* ZnAl2O4 spinel in Fd-3m, +0.5% uniaxial strain along [110]: DFT-HSE06 calculated band gap E$_{g}$ 5.91 eV
* Ge1 Mo1 Si2 Ti4 in #63: DFT-HSE06 calculated band gap E$_{g}$ 0.00 eV
* HfZrTi2Si8 in Pm, +0.8% biaxial strain in the (100) plane: DFT-PBEsol calculated band gap E$_{g}$ 0.00 eV
* Se1 Ti3 in #63: DFT-HSE06 calculated band gap E$_{g}$ 0.00 eV
* Hf2ZrNbS8 in P3m1, at 4 GPa: HSE06+D3(BJ) calculated band gap E$_{g}$ 0.00 eV
* Gd6 O12 U1 in #148: r2SCANh calculated band gap E$_{g}$ 2.75 eV
* cobalt diselenide in #12: r2SCAN+SOC calculated band gap E$_{g}$ 0.00 eV; vs lab value: CoSe2 (phase not stated): band gap = 0 eV (a metal, no gap)
* TaNb2VO10 in Cm: B3LYP calculated band gap E$_{g}$ 2.87 eV
* niobium tetratelluride in #124, +0.75% biaxial strain in the (100) plane: DFT-PBEsol calculated band gap E$_{g}$ 0.00 eV; vs lab value: unstrained NbTe4 (P4/mcc): band gap = 0 eV (metallic, no gap)
* carbon dioxide in #136, at 2 GPa: DFT (LDA) calculated band gap E$_{g}$ 6.41 eV
* Ge2 Si1 Sn3 in #156, +1.5% biaxial strain in the (0001) plane, other dimensions held: DFT-PBEsol calculated band gap E$_{g}$ 0.00 eV
* Bi6 Lu1 Y5 in #12: DFT-r2SCAN calculated band gap E$_{g}$ 0.00 eV